DFT results

Al4GaP5 (space group I-4m2, tetragonal), same cell size and shape as GaAl4As5 by PBEsol → elastic stiffness constant C13 29.01 GPa, elastic stiffness constant C33 94.62 GPa, elastic stiffness constant C44 53.10 GPa, Poisson's ratio (Hill) 0.165, longitudinal sound velocity v_l (polycrystalline) 6.734 km/s, speed of sound (shear waves, polycrystal) 4.264 km/s
Pb5S2SeTe2 (space group I4mm, tetragonal), under an applied pressure of 2 GPa by LDA → effective mass of electrons 1.13 m_0
Ti2PdCu (space group Pm, monoclinic) by PBEsol → cell volume per atom 14.4 A^3/atom
Si2C3 (space group C2/m, monoclinic) by TASK → calculated direct band gap 1.839 eV
MoHf4N3 (space group P63/mmc, hexagonal) by r2SCAN → E_f -1.43 eV/atom
Pb8Si7C (space group R3m) by PET-OMat-S (machine-learned potential) → cell volume per atom 29.2 A^3/atom
In3Al2Ga2N2As5 (space group Cm) by PET-OMat-S (machine-learned potential) → E_f -0.26 eV/atom
CaSrSe4 (space group C2/m, monoclinic) by r2SCAN → E_f -1.42 eV/atom
CuNi9Fe2 (space group P4/mmm, tetragonal) by EAM (force field) → lowest q = 0 optical phonon frequency ν_opt (minus sign if imaginary) 107.8 cm⁻¹
Au4B (space group R-3m, rhombohedral) by WC (remark: doubtful: it includes the strain energy of another functional's geometry) → E_f 0.30 eV/atom
VBaO2H (space group P4/mmm, tetragonal) by PBEsol → total magnetic moment per atom 0.37 μB per atom
NaAg2YCl6 (space group R3) by MACE-MPA-0 (machine-learned potential) → elastic stiffness constant C44 6.30 GPa, Poisson's ratio (Hill) 0.384, longitudinal sound velocity v_l (polycrystalline) 3.229 km/s, speed of sound (shear waves, polycrystal) 1.404 km/s, Debye characteristic temperature from elastic data 158.6 K
TaLaSbO6 (space group P312, trigonal) by r2SCAN → E_f -2.73 eV/atom
RhTi4Al5 (space group P4/mmm) by PET-MAD-S 1.6 (machine-learned potential) → E_f -0.59 eV/atom
Mg3BN3 (space group P4/mmm, tetragonal), +1.5% (100) biaxial strain, out-of-plane dimension fixed by HSE06 → lowest q = 0 optical phonon frequency ν_opt (minus sign if imaginary) 151.4 cm⁻¹
BiMgCsCl6 (space group P312, trigonal), under an applied pressure of 3 GPa by r2SCAN → cell volume per atom 29.3 A^3/atom